Calculated properties

molybdenum disilicide in I4/mmm, no. 139, free-standing (110) slab, 0.68 nm thick,, 3 atomic planes, ordered array of 5.6 Cl adatoms per nm² on the upper surface / PBEsol on rescaled r2SCAN geometries (remark: this method missed its lab check on elements' work functions) / (Φ_top + Φ_bottom)/2: 5.18 eV
gas-phase reaction ZnMe2 + H2O → ZnMe(OH) + CH4 / ωB97M(2)//PBE0-D3(BJ) (remark: not checked against measurements) / ΔH(298 K) of reaction: -65.1 kJ/mol
an extra O atom in amorphous Ti37Al27C36, in one cell, at the highest saddle of the easiest endless path, with nearby atoms Al 1.75, Al 1.79, Ti 1.98 Å away, without zero-point energy / RPBE on rescaled r2SCAN geometries (remark: not checked against measurements; for H in metallic glasses such barriers are mostly above the measured ones; a learned potential made the glass) / activation energy for permeation per atom relative to triplet O2 gas: -2.52 eV / activation energy for diffusion Qd: 1.83 eV
solid Al(iPr-guan)3, molecular crystal, sp. gr. P-1, Z(primitive) = 2, assumed isotypic with the In analogue / rev-vdW-DF2 (remark: this method missed its lab check on differences between like compounds) / vibrational zero-point energy of the vapour relative to the solid: -3.2 kJ/mol
monoclinic HfO2 in P21/c, La on Hf's site, charge 0, spin 1/2, about C1 symmetry, nucleus: La with 7 O at 2.24 to 2.44 Å, part of the defect, 2.36 Å from the atom with the most spin / HSE06 hybrid DFT (remark: the isotropic part lacks core polarization) / eigenvalue of the ¹³⁹La hyperfine interaction tensor with the smallest absolute value: 88.1 MHz / intermediate-magnitude principal value of the ¹³⁹La hyperfine tensor: 88.7 MHz / ¹³⁹La A-tensor principal component (largest in magnitude): 211 MHz
amorphous In-Ga-Zn oxide (In:Ga:Zn = 3:1:2), Ga atom (bonded to 4 O at 1.82 to 1.87 Å), defect-free, quenched sample 3 / r2SCAN with semicore states (remark: such values missed their lab check; a learned potential made the glass) / ⁷¹Ga quadrupolar coupling constant C_Q: 15.4 MHz
reaction TaFCl2(g) → TaCl2(g) + F(g) / CCSD(T)//ωB97X-D3(BJ) (remark: not checked against measurements; a ground state's spin is unsure) / bond strength (BDE, 0 K): 6.41 eV
polar orthorhombic zirconia, Ge at the Zr position / DD-RSH-CAM / closest germanium–oxygen distance, charge state +2: 1.81 Å / displacement of Ge from the lattice site in charge state +2: 0.36 Å / closest germanium–oxygen distance, charge state 0: 1.84 Å / displacement of Ge from the lattice site in charge state 0: 0.24 Å / closest germanium–oxygen distance, charge state -2: 1.93 Å / displacement of Ge from the lattice site in charge state -2: 0.33 Å